rev-vdW-DF2 predicts that rubidium dibromoiodate [P63/mmc, #194] has a harmonic mean of the directional hole effective masses of 1.974 m_e, a c11 of 8.18 GPa, a c12 of 6.98 GPa, a c13 of 8.84 GPa and a c33 of 17.64 GPa.
MACE-MPA-0 (machine-learned potential) predicts that Mg2Sn3PbAs4 [Pm, #6] has an average volume per atom of 25 Å³/atom.